r²SCAN predicts that a Ga atom (bonded to 4 O; 2.51 Å from the defect) at an O vacancy holding two H (charge +2; as one H on metal and a hydroxyl; the missing O was bonded to 2 In and 1 Zn; nearest metals In at 2.1 Å, In at 2.1 Å, Zn at 2.6 Å, Zn at 3.6 Å and Zn at 3.6 Å) in a-InGaZnO4 (low density, 5.53 g/cc) (remark: not checked against measurements; a learned potential made the glass; without the cell's charged background, about 0.2 eV higher per unit of positive charge; with the core hole its sign may differ) has a Ga 1s XPS binding energy shift (initial-state approximation) referenced to the mean of all Ga sites in the defect-free film of 0.22 eV and an initial-state contribution to the Ga 1s binding energy shift, referenced to the same atom with no defect present of 0.41 eV.